When Ag3CsTe2 (P-3m1) is calculated with HSEsol, the magnetic moment is 0.00 μB/atom.

When L12 In3Tm is calculated with PBE (remark: 4f moments left out), the magnetic moment is 0.00 μB/atom.

When cristobalite-type BAsO4 (I-4) is calculated with HSE06, the magnetic moment is 0.00 μB/atom.

When AlOI (Pca21) is calculated with r2SCAN+rVV10, the magnetic moment is 0.00 μB/atom.

We ran r2SCAN on Be2B2O5 (Aea2) and found that its magnetic moment is 0.00 μB/atom.

When CoFeO5As (C2/c) is calculated with PBE+U, the magnetic moment is 0.00 μB/atom.

We ran PBE on ZrTl4S4 (Cc) and found that its magnetic moment is 0.00 μB/atom.

When Ce2U5O13 (R-3m) is calculated with r2SCAN+U (remark: the magnetic order is undecided), the magnetic moment is 0.50 μB/atom.

We ran r2SCAN+D4 on H2SiO (I-4) and found that its magnetic moment is 0.00 μB/atom.

When Na3BS3 (P-62c) is calculated with PBE, the magnetic moment is 0.00 μB/atom.

We ran r2SCAN+rVV10 on baddeleyite-type NbON (P21/c) and found that its magnetic moment is 0.00 μB/atom.

When Rh3Ta4B3 (Pm-3m) is calculated with r2SCAN, the magnetic moment is 0.00 μB/atom.